Calculated properties

With rev-vdW-DF2, we obtain for AlMe2Cl adsorbed on bare TiN(100) (coverage 0.86 per nm², intact) a shortest bond from adsorbate Cl to surface Ti of 2.62 Å.